trigonal Bi2Te (P-3m1); GGA-PBEsol; ΔHf -0.13 eV atom⁻¹
orthorhombic NbNS (Pmmn); G0W0@r2SCAN (with r2SCAN's spin-orbit coupling added); calculated minimum direct band gap (G0W0+SOC) 1.01 eV; calculated ΔEg (direct minus fundamental, SOC-corrected G0W0) 0.00 eV
MgNb2S4 (Pm); r²SCAN; magnetic moment 0.00 Bohr magnetons per atom
orthorhombic AgCsTe (Pnma); HSE06+D3; cell volume per atom 30.4 Å³ per atom
tetragonal LaSbO2Se (I4mm); r²SCAN; calculated density 6.62 g/cm³; ΔE vs. competing phases 109 meV atom⁻¹; E_coh 5.13 eV atom⁻¹
Nd6Ti8O25 (P-1); r²SCAN; cell volume per atom 12.6 Å³ per atom
tetragonal BiYO2Se (I4mm); r²SCAN (remark: without LO-TO splitting); highest phonon wavenumber at q = 0 (without LO–TO splitting) 492 cm-1
monoclinic TaCoTe2 (P2_1/c); r2SCAN+rVV10; site magnetic moment (max.) 1.05 μ_B; spontaneous magnetization 0.00 T; absolute value of the spin polarization at EF 0.0 %; energy of the lowest non-ferromagnetic order relative to the ferromagnetic state -21 meV per magnetic atom
orthorhombic Rh2LaCaP2 (Imm2), compare: mixture; PBEsol against the same mixture; energy above the competing phase assemblage at the GGA-PBEsol level 29 meV atom⁻¹
orthorhombic In2BaTe4 (Cccm), temperature: 300; Boltzmann equation in PET-MAD, on a structure that the potential relaxed and DFT didn't; coherence (tunnelling) conductivity normalised to total κL at 300 K (BTE, MLIP force constants) 6 %; four-phonon scattering rate normalized to the total rate for heat-carrying phonons at 300 K (BTE with MLP force constants) 9 %; mean free path above which phonons carry half of the heat at 300 K (Boltzmann transport, machine-learned potential) 23.1 nm
trigonal Li2TeCl6 (P-31m); HSE; calculated Eg 3.43 eV
triclinic KAuBr4O12 (P1); DD-r2SCANH with spin-orbit coupling; calculated Eg 5.38 eV
monoclinic Pb3CN2S2 (C2/m); DD-r2SCANH with spin-orbit coupling; DD-r²SCANH direct–fundamental gap difference Eg,dir − Eg 0.21 eV
Ca3SnO (R-3m), temperature: 300; PET-MAD, anharmonic (SCPH), static frequency at 300 K, on a structure that the potential relaxed and DFT didn't; static frequency of the lowest-lying zone-centre optic mode at 300 K by SCPH with a machine-learning interatomic potential 74 cm-1
tetragonal Bi3Ba2Li (P4/nmm); r2SCAN+rVV10; magnetic moment 0.00 Bohr magnetons per atom
CaB3C3 (P-62m); r2SCAN+rVV10; energy width ΔE of the transparent range above the lowest plasmon resonance 0.28 eV; hyperbolic bandwidth 1.66 eV; C* value in CIELAB colour space 23; L* 49; a* (redness/greenness) 7; b* value -22